Q: What does DFT-r2SCAN give for neutral antisite Sn on the Si sublattice in tetragonal SnSi₄C₅ (I-4) (relative to the pure elements, supercell of 30 atoms) (remark: doubtful: it includes the strain energy of another functional's geometry)?
A: The E_f is 2.86 eV.

Q: What does DFT-PBEsol give for a sheet of MoSSe?
A: The a is 3.203 Å, the average nearest-neighbour interatomic distance is 2.435 Å, the thickness excluding van der Waals radii is 3.225 Å and the average distance from Mo to its 6 nearest neighbors is 2.454 Å.

Task: estimate the DFT-PBEsol result for NaCl-type gallium mononitride (remark: doubtful).
Answer: one-third of the trace of the high-frequency dielectric tensor 8.127 and n_∞ (orientational average) 2.851
In the lab, GaN (P63mc) shows an electronic permittivity of 5.47 (from refractive index squared). In the lab, GaN (wurtzite, P63mc) shows a refractive index of 2.4 (at 555 nm, 300 K).

Task: estimate the DFT-PBE result for InGa3PAs2Sb (Pmm2) (remark: doubtful: the gap is so narrow that the bands may be inverted).
Answer: effective mass of electrons 0.03 m_e

Q: What does DFT-PBEsol give for neutral Kr at an interstitial site in hexagonal LaCeCl₆ (P-6) (24-atom supercell)?
A: The net spin magnetization integrated over the cell is 3 μ_B and the largest atomic spin magnetic moment is 0.975 μ_B.

Task: estimate the DFT-PBEsol result for the (11-20) trigonal CdMgTe₂ surface (P3m1) (film 4.6 angstroms in thickness).
Answer: electron affinity (EA) 3.32 eV

Q: What does DFT-r2SCAN give for Ir substituting for Ru in Co3Ru (P63/mmc) (1 in 6)?
A: The DOS near E_F (about ±0.4 eV) is 1.063 states/eV per atom, the spin polarisation near the Fermi level is -15.51 %, the net spin magnetization integrated over the cell is 33.99 μ_B and the largest atomic spin magnetic moment is 1.765 μ_B.

Task: estimate the PW91 result for the (110) surface of MgEu (Pm-3m) (11.3 Å film).
Answer: largest atomic spin magnetic moment 6.896 μ_B